Calculated properties

Calculations on S$_3$Zr (P2$_1$/m) (+2% biaxial strain in the (001) plane, other dimensions held) with r2SCAN+D3(BJ) (remark: without LO-TO splitting) yield a highest phonon wavenumber at q = 0 (without LO–TO splitting) of 542 cm^-1. Experiment gives unstrained S3Zr (P21/m) a highest zone-centre phonon of 527 cm⁻¹ (298 K, Ag mode, Raman).
Calculations on anti-CdCl2-type Cs2O (R-3m) (at 4 GPa) with PBE yield a m$_h$* (harmonic average over directions) of 1.331 mₑ.
With PET-OMat-S (machine-learned potential), we obtain for GaO$_{10}$Sb$_4$V (Cm) (-2.4% biaxial strain in the (001) plane) an average volume per atom of 14.8 A^3/atom.
With LDA, we obtain for Bi$_2$GeSb$_2$Se$_7$ (P3m1) (-0.5% biaxial strain in the (0001) plane) (remark: doubtful: the gap is so narrow that the bands may be crossed or inverted) a calculated lowest direct band-gap energy E$_{dir}$ of 0.077 eV.